First-principles data

crystal & symmetry & method & remark & energy difference ΔE with respect to the R3m phase [meV per atom] \\
\hline
rocksalt silicon carbide & - & DFT-r2SCAN & doubtful: it includes the strain energy of another functional's geometry & 834.9 \\
hexagonal nickel selenide & P6₃mc & DFT (LDA) & doubtful: it includes the strain energy of another functional's geometry & 170.2 \\